Simulation summary

a free-standing (100) film of 8 cation layers cut from polar orthorhombic (Pca21) Hf0.5Zr0.5O2, polar axis c, Hf and Zr in alternate planes, bare by PBEsol in Quantum ESPRESSO on r2SCAN+rVV10 geometries (remark: not checked against measurements) -> surface energy (mean of both faces) 1.54 J/m²